When an In atom (neighbours O at 2.05, 2.09, 2.10 and 2.11 Å; nearest metal Ga at 2.96 Å; 2.01 Å from the defect) at an O vacancy (charge +1; the missing O was bonded to 3 In; nearest metals In at 1.8 Å, In at 2.0 Å, In at 2.2 Å, Zn at 3.2 Å and Zn at 3.4 Å) in amorphous InGaZnO₄ with a low mass density of 4.75 g cm⁻³ is calculated with HSE06 on r²SCAN geometries (remark: not checked against measurements; a learned potential made the glass; this method's Ga and In couplings were 30 to 70% too small in two measured radicals; the isotropic part lacks core polarization; this form is never the stable one in HSE06), the ¹¹⁵In isotropic hyperfine coupling constant is 541 MHz, the principal ¹¹⁵In hyperfine coupling constant of least magnitude is 501 MHz, the principal value of A(¹¹⁵In) with the second-largest magnitude is 504 MHz and the ¹¹⁵In A-tensor principal value (largest by absolute value) is 617 MHz. We ran r²SCAN+rVV10 on Ge-doped rutile TiO₂ (2 Ge replacing Ti in 8 formula units) (one quasi-random cell, stress-free, space group Cm, the ideal rutile cell's axes a ≤ b) (remark: this method missed its lab check; functionals disagree on whether it's polar; undoped rutile TiO2 comes out much too soft) and found that its soft-mode wavenumber along a is 29 cm-1, its frequency of the soft mode polarized along b is 29 cm-1, its polar soft-mode frequency ωSM along c is 250 cm-1, its fraction of the a-axis ionic permittivity due to the soft mode is 0.34, its soft-mode share of the b-axis lattice permittivity is 0.34 and its ratio of the soft-mode dielectric strength to the ionic permittivity along c is 0.67. We ran optB88-vdW//rev-vdW-DF2 on the reaction Ru(C6H6)(tmm)* → Ru(tmm)* + C6H6* on Ru(0001) (tmm: trimethylenemethane) (remark: this method puts whole depositions too far uphill) and found that its reaction energy with each species adsorbed separately is -2.63 eV. We ran DD-r²SCAN on the Ru_{Al} defect in α-Al₂O₃ (net spin 2 μB at charge -3 and 1 μB at charge -4, in a metastable form at charge -3) (remark: one charge is never the lowest (negative U); an unsure charge correction; one vibration describes it poorly; from an extrapolated curve; such values missed their lab check) and found that its electron–phonon coupling strength (Huang–Rhys factor) in charge state -4, from the geometry of charge state -3 is 45.